{"compound": "hexagonal Bi", "space_group": "P6/mmm, no. 191", "method": "r²SCAN+rVV10, harmonic", "lowest r2SCAN phonon frequency at zone-boundary points q = G/2 (negative if imaginary) [cm⁻¹]": -42, "max. imag. phonon freq. (r2SCAN, listed as negative, 0 if none) [cm⁻¹]": -42, "ω_max (r2SCAN) [cm⁻¹]": 84}